Computed values

Crystal, Space group, Case, Theory, Remark, Calculated widest band gap in the vicinity of the Fermi level [eV], Calculated E_LUMO − E_HOMO [eV]
TaVO5, Pnma, "Zn substituting for V, 1 in 4", r²SCAN, "doubtful: the moment doesn't fit the electron count, so bands are partly filled on this k-mesh", 1.845, 0.000